Calculations on atomic Cl_ads on the (0001) face of Ru (space group No. 194) (unreconstructed, with the B step (close-packed, with a triangular microfacet), on the vicinal (01-19) surface with terraces 10.5 Å wide on average, between A and B steps in turn, one Cl per 8.1 Å of step, with Cl in the terrace's middle, in an hcp hollow, bonded to 3 Ru of the terrace) with r2SCAN+rVV10 on rescaled PBEsol geometries (remark: not checked against measurements) yield a ΔE vs. lowest-energy terrace site of 0.08 eV.

With r2SCAN, we obtain for Ca-Zr co-doped wurtzite GaN with 12.5% Ca and 12.5% Zr on the cation sites (stress-free, one quasi-random Ga36Ca6Zr6N48 cell) (remark: not checked against measurements) a stiffened longitudinal acoustic velocity along c of 6.88 km s⁻¹.